Simulation summary

1. CrNi2 (I4/mmm): r²SCAN+rVV10 DOS near E_F (about ±0.4 eV) 1.086 states/eV per atom
2. Sc2FeRuCo4C2 (I4/mmm): r2SCAN enthalpy of formation -0.2 eV/atom
3. ordered Cd0.75Hg0.25S0.5Se0.25Te0.25 (Amm2): PET-OMat-S (machine-learned potential) K_0 44 GPa
4. Zn2Ge2Sb3P (C2): HSE06 computed electronic band gap 0.8 eV
5. Li2SnF6 (001) (P42/mnm), 13.8 Å thick film: r2SCAN ionization potential (IP) 9.1 eV
6. Sc4Ge2O (100) (I4/mmm), 4.1 Å thick film: LDA DOS near E_F (about ±0.2 eV) 1.615 states/eV per atom
7. AcFBrI (R3m), ultrathin sheet, 1 monolayer: r²SCAN+D3(BJ) (remark: doubtful) conduction band minimum below the vacuum level 2.8 eV
8. In7Te10 (R32), Mg_{In} (site 1 of 3), substituted fraction x = 1/14: r2SCAN energy of substitution 0.1 eV
9. Co4PtNi (Pmm2), Co_{Ni}⁰, 36 atoms/cell: PBEsol average outward movement of the atoms coordinating the defect site -0.005 angstrom, displacement d_max of the most displaced host atom 0.011 angstrom
10. Cu2HgSiS4 (Pmn21), Fe substituting for Hg, 1 in 4: r2SCAN energy of substitution -0.5 eV
11. ZrTaTiWC4 (Cm): PBEsol computed electronic band gap 0.0 eV
12. ordered W0.5Mo0.5S1.5Se0.5, V_{Se}⁰ in a sheet, 36 atoms/cell: HSE06 distance between the outermost atomic planes 3.375 angstrom, average outward movement of the atoms coordinating the defect site -0.027 angstrom, displacement d_max of the most displaced host atom 0.123 angstrom
13. ordered In0.25Ga0.25Al0.5P0.5Sb0.5 (010) (Cm), 4.1 Å thick film: HSE06@PBE computed electronic band gap 2.3 eV
14. Ga2AlN2As (Pm), As_{i}⁰, relative to the pure elements, supercell of 24 atoms: LDA (remark: doubtful: it includes the strain energy of another functional's geometry) formation energy E_f 4.3 eV
15. SrCl4 (P-1), (100) surface, 20.3 Å film: r2SCAN conduction band minimum below the vacuum level 4.8 eV
16. AgInSn (110) (F-43m), 7.0 Å thick film: GAM work function Φ 4.1 eV